Simulation summary

| formula | symmetry | case | functional | remark | result |
|---|---|---|---|---|---|
| Mn2K2RbF7 | No. 139 | +1.5% biaxial strain in the (001) plane | DFT-PBE | not the ground state | mean atomic volume 17.0 Å^3/atom |
| Ti3VO8 | Cmmm | - | MACE-MPA-0 (machine-learned potential) | - | mean atomic volume 10.6 Å^3/atom |
| Zr2CaBaO6 | No. 44 | -1.5% uniaxial strain along [100] | PET-OMat-S (machine-learned potential) | - | mean atomic volume 14.2 Å^3/atom |
| CuNiSe2S2 | No. 10 | +6.75% shear strain between [010] and [100] | DFT-PBE | - | density of electronic states g(E) within roughly 0.2 eV on either side of the Fermi level 0.595 states/eV per atom; strain-induced change in total energy 2.904 meV atom⁻¹; shearing stress 0.723 GPa |
| InCd3 | No. 71 | +0.8% uniaxial strain along [100] | DFT-PBEsol | - | mean atomic volume 22.6 Å^3/atom |
| Ta2MoCd | Fm-3m | - | DFT-PBEsol | without LO-TO splitting | highest-frequency Γ mode without LO–TO splitting 194 1/cm |
| Ga5AlSe6 | - | sheet | DFT-PBEsol | doubtful | E_vac − E_CBM 3.93 eV |
| Fe2BiTiO6 | No. 146 | - | PET-OMat-S (machine-learned potential) | not the ground state | bulk elastic modulus 139 GPa |
| Al2BP3 | P3m1 | - | DFT (LDA) | - | me* 0.36 m_0 |
| Ga3Al3Sb4As2 | Pmm2 | - | PET-OMat-S (machine-learned potential) | - | bulk elastic modulus 51 GPa |
| Bi4S3Te3 | - | sheet | GLLB-SC | - | hole effective mass mh* harmonically averaged over directions 0.286 m_0 |
| AlAuO2 | No. 156 | - | DFT-PBEsol | - | mean carrier speed at the Fermi energy 1.476 10⁵ m/s |
| Co2CaSrO5 | No. 47 | -0.8% biaxial strain in the (001) plane | DFT-PBEsol | - | a-axis lattice constant 3.553 Å; cell parameter along the b axis 5.324 Å; lattice parameter c 5.422 Å; ρ_calc 5.271 g/cc; mean nearest-neighbour distance 1.976 Å; shortest O–neighbor distance in the first coordination shell 1.777 Å |
| TiSSe | No. 156 | - | DFT (LDA) | - | mean atomic volume 19.2 Å^3/atom |
| RuMn | Pm-3m | - | WC | - | density of electronic states g(E) within roughly 0.2 eV on either side of the Fermi level 0.636 states/eV per atom; mean carrier speed at the Fermi energy 5.009 10⁵ m/s; spin polarization near the Fermi level 66.08 %; maximum site-projected spin moment 2.854 Bohr magnetons |
| ordered Mg0.5Zn0.5O | No. 26 | +3% uniaxial strain along [100] | PET-MAD-S 1.6 (machine-learned potential) | - | strain-induced change in total energy 3.896 meV atom⁻¹; uniaxial normal stress (compression negative) 3.483 GPa |